DFT results

| formula | symmetry | system | theory | remark | result |
|---|---|---|---|---|---|
| NiBi$_{2}$O$_{6}$ | No. 136 | spin-paired calculation | BEEF-vdW | doubtful: it includes the strain energy of another functional's geometry | total energy relative to the FM-initialised calculation 65.74 meV per Ni atom |
| CsOsF6 | R-3m | +1% uniaxial strain along [1-100], other dimensions held | OFR2 | doubtful | m$_{e}$* 5.90 m₀ |